Computed values

Calculations on trigonal Ca₃SSe₂ (space group P3̄m1) with DFT-PBEsol (remark: without LO-TO splitting) yield a highest Γ-point phonon frequency of 285 cm-1.
With DFT-PBEsol, we obtain for monoclinic Li₂Mg₂TlGaO₆ (space group C2) (remark: without LO-TO splitting) a highest Γ-point phonon frequency of 575 cm-1.